At the r²SCAN level, an O atom (of a hydroxyl; neighbours Zn at 2.09 Å (which has 4 O), In at 2.11 Å (5 O), In at 2.27 Å (5 O); H at 0.970 Å; 0.97 Å from the defect) at an O vacancy holding two H (charge +2; as one H on metal and a hydroxyl; the missing O was bonded to 1 In, 1 Ga and 1 Zn; nearest metals Zn at 1.9 Å, In at 2.1 Å, Ga at 2.7 Å, Zn at 3.4 Å and Zn at 3.4 Å) in amorphous InGaZnO4 with a low mass density of 5.53 g cm⁻³ (remark: not checked against measurements; a learned potential made the glass; without the cell's charged background, about 0.2 eV higher per unit of positive charge; with the core hole its sign may differ) shows an O 1s BE shift (initial state only) vs. mean O BE of the defect-free film of 1.17 eV and an O 1s binding energy shift in the initial-state approximation, relative to the same atom without the defect of 1.75 eV.